Computed values

alpha-MgH2 (space group P42/mnm, no. 136), (210) surface plane
functional: r²SCAN
γ_surf: 0.68 J m⁻²

B2SO6 (space group I-42d, no. 122)
functional: r2SCAN+rVV10
D_calc: 2.87 g/cm³
energy relative to competing phases: 34 meV per atom
cohesive energy per atom: 5.61 eV/atom

LiYPd2Bi2 (space group P63/mmc, no. 194)
functional: r²SCAN
D_calc: 9.31 g/cm³
energy relative to competing phases: 115 meV per atom
cohesive energy per atom: 3.72 eV/atom
DOS at the Fermi level: 0.40 per eV per atom

LiCaPd2Sb2 (space group P-3m1, no. 164)
functional: r²SCAN
D_calc: 6.66 g/cm³
energy relative to competing phases: 10 meV per atom
cohesive energy per atom: 3.63 eV/atom
DOS at the Fermi level: 0.45 per eV per atom